When the transition state for aqueous cleavage of the Zn-S bond in the Zn(OH)(H<sub>2</sub>O)<sub>2</sub>-SH cluster model of ZnS by OH⁻ (3 further explicit waters, etchant at 1 mol/L, hydrolysis; at this point: Zn-O forms and Zn-S breaks) is calculated with B3LYP-D4/C-PCM, the Zn-S distance (bond to the leaving group) is 3.098 Å, the magnitude of the imaginary frequency is 77 cm-1, the Zn-O distance (forming bond) is 2.186 Å and the angle between the forming bond and the bond to the leaving group is 158 degrees.